First-principles data

formula  symmetry  system  theory  N binding energy (one added atom) [eV]  relaxation volume of one N interstitial [Å3]  total magnetic moment of the cell with one extra N atom relative to the pristine cell [Bohr magnetons]
Mg3 Si2 Y4  P2/m, monoclinic  N$_{i}$  DFT-r2SCAN  3.70  0.2  -0.87